| Crystal | Space group | Case | Method | Remark | Result |
|---|---|---|---|---|---|
| HgBe3Te4 | Amm2 | - | CHGNet 0.3.0 (machine-learned potential) | without LO-TO splitting | top optical phonon 410 cm⁻¹ |
| Cu4K4S3Se | Imm2 | -1.2% biaxial strain in the (010) plane | HSE06 | - | calculated band gap 1.4 eV |
| Rh2MgIn | P4/mmm | - | PBEsol | - | bulk modulus 149 GPa |
| rock salt yttrium monoantimonide | - | - | HSE06 | - | calculated band gap 0.0 eV |
| BaMn2O8Sr2 | R3m | - | r2SCAN+rVV10 | - | largest spin moment on one atom 1.538 μB |
| Ga4O8Si | C2/m | +4.5% biaxial strain in the (001) plane | PBEsol | - | static permittivity 32 |
| Ca3N6W2 | I4/mmm | -1.2% biaxial strain in the (001) plane | MS1 | - | density of states within about 0.4 eV of the Fermi level 0.083 states/eV per atom |
| AuCuZr2 | Cmmm | - | MS-PBEl | - | volume 18 Å³ per atom |